Simulation summary

Crystal; Symmetry; System; Method; Remark; Result
Sm2TmSi2; P4/mbm, #127; N_{i}; r2SCAN; in a cell of 20 atoms; "N binding energy (one added atom) 3.48 eV; relaxation volume Ω_rel of an interstitial nitrogen atom 2.6 Å^3"
TaRh4Zn3; P4/mmm, #123; N_{i}; r2SCAN; -; "N binding energy (one added atom) -2.03 eV; relaxation volume Ω_rel of an interstitial nitrogen atom 9.5 Å^3; change in the cell's net magnetic moment due to a single nitrogen interstitial 0.00 μB"
V4C3; Cmmm; interstitial N; r2SCAN; -; "N binding energy (one added atom) 2.13 eV; relaxation volume Ω_rel of an interstitial nitrogen atom 2.4 Å^3; change in the cell's net magnetic moment due to a single nitrogen interstitial 0.00 μB"
ordered Hg0.75Cd0.25Te; P-43m, #215; N_{i}; r2SCAN+rVV10; -; "N binding energy (one added atom) -3.48 eV; change in the cell's net magnetic moment due to a single nitrogen interstitial 1 μB"
TmPdGa2; Cmcm, #63; N_{i}; r2SCAN; 4f moments left out; "N binding energy (one added atom) 0.00 eV; relaxation volume Ω_rel of an interstitial nitrogen atom 12.1 Å^3; change in the cell's net magnetic moment due to a single nitrogen interstitial 0.00 μB"
rock-salt CrN; Fm-3m; interstitial N; r2SCAN; -; "N binding energy (one added atom) -3.87 eV; relaxation volume Ω_rel of an interstitial nitrogen atom 10.0 Å^3; change in the cell's net magnetic moment due to a single nitrogen interstitial 0.80 μB"
Sc2Rh6P; Fm-3m, #225; N_{i}; r2SCAN; -; "N binding energy (one added atom) -0.77 eV; relaxation volume Ω_rel of an interstitial nitrogen atom 6.7 Å^3; change in the cell's net magnetic moment due to a single nitrogen interstitial 0.00 μB"
YTiNi; P4/nmm, #129; N_{i}; r2SCAN; -; "N binding energy (one added atom) 2.34 eV; relaxation volume Ω_rel of an interstitial nitrogen atom 3.4 Å^3; change in the cell's net magnetic moment due to a single nitrogen interstitial 0.00 μB"
Mo2Si; I4/mcm, #140; N_{i}; PBEsol; -; "N binding energy (one added atom) -0.43 eV; relaxation volume Ω_rel of an interstitial nitrogen atom 8.9 Å^3; change in the cell's net magnetic moment due to a single nitrogen interstitial 0.00 μB"
Cd3Se2S; Cc, #9; N_{i}; r2SCAN+rVV10; -; "N binding energy (one added atom) -3.35 eV; relaxation volume Ω_rel of an interstitial nitrogen atom 12.4 Å^3; change in the cell's net magnetic moment due to a single nitrogen interstitial 1 μB"
ScNiGa2; Cmcm; interstitial N; r2SCAN; -; "N binding energy (one added atom) -0.10 eV; relaxation volume Ω_rel of an interstitial nitrogen atom 8.9 Å^3; change in the cell's net magnetic moment due to a single nitrogen interstitial 0.00 μB"
hexagonal InN; -; N_{i}; r2SCAN; -; "N binding energy (one added atom) -3.23 eV; relaxation volume Ω_rel of an interstitial nitrogen atom 18.2 Å^3; change in the cell's net magnetic moment due to a single nitrogen interstitial 2.02 μB"